Calculated properties

crystal  case  functional  longest Al-O bond length within the adsorbate [Å]  longest C-O bond length within the adsorbate [Å]
Al(C₂H₅)₂(acac) on Al₃Sc(111) terminated by both Al and Sc  acac: acetylacetonate  rev-vdW-DF2  1.88  1.45
Al(CH3CH(CH2)CH3)(acac) adsorbed on Al/Ir-terminated IrAl(110)  acac: acetylacetonate  rev-vdW-DF2  1.88  1.46